First-principles data

Fe4CoPdAu2 (I4/mmm) was studied in PET-OMat-S (machine-learned potential), where its shear modulus (Hill average) equals 52.19 GPa, its Young's modulus (Hill average) equals 139.3 GPa, its elastic constant C11 equals 178.0 GPa, its elastic constant C12 equals 119.9 GPa, its elastic constant C13 equals 118.1 GPa and its elastic constant C33 equals 194.0 GPa.

C4H20B4I2N2O6 (P-1) (at 3 GPa) was studied in MACE-MPA-0+D3(BJ) (machine-learned potential), where its shear modulus (Hill average) equals 7.04 GPa, its Young's modulus (Hill average) equals 19.39 GPa and its Poisson's ratio (Hill average) equals 0.377.

Ca2FeO3 (Immm) was studied in PET-OMat-S (machine-learned potential), where its shear modulus (Hill average) equals 55.03 GPa, its Young's modulus (Hill average) equals 136.4 GPa, its Poisson's ratio (Hill average) equals 0.240, its longitudinal speed of sound in a polycrystal equals 6.474 km/s, its transverse speed of sound in a polycrystal equals 3.788 km/s and its elastic Debye temperature equals 528.1 K.

PtCu15 (P-6m2) was studied in EAM (force field), where its shear modulus (Hill average) equals 47.05 GPa, its Young's modulus (Hill average) equals 124.9 GPa, its elastic constant C11 equals 202.4 GPa, its elastic constant C12 equals 105.0 GPa, its elastic constant C13 equals 58.77 GPa and its elastic constant C33 equals 238.7 GPa.